formula	functional	remark	bond dissociation energy at 0 K [eV]
cleavage of the RuCl(CO)–Cl bond in gas-phase RuCl2(CO)	ωB97M-V//ωB97X-D3(BJ)	not checked against measurements; a ground state's spin is unsure	3.41